Computed values

When the product complex of the gas-phase protolysis RuHCl3 + H2 → RuH2Cl2 + HCl (singlet) is calculated with ωB97X-D3(BJ), the Ru-Cl distance (bond that the reaction breaks) is 2.47 Å, the Ru-Cl Mayer bond order (bond that the reaction breaks) is 0.46, the H-H distance (bond that the reaction breaks) is 3.43 Å, the H-H Mayer bond order (bond that the reaction breaks) is 0.00, the Ru-H distance (bond that the reaction forms) is 1.56 Å and the Ru-H Mayer bond order (bond that the reaction forms) is 0.61.
We ran ωB97X-D3(BJ) on the activated complex in the gas-phase protolytic reaction between RuCl4 and N2H4 that yields Ru(NH2NH)Cl3 and HCl (S = 1 pathway) and found that its Ru-Cl distance (breaking bond) is 2.55 Å, its Ru-Cl Mayer bond order (breaking bond) is 0.47, its H-N distance (breaking bond) is 1.54 Å, its H-N Mayer bond order (breaking bond) is 0.16, its Ru-N distance (forming bond) is 2.01 Å and its Ru-N Mayer bond order (forming bond) is 1.27.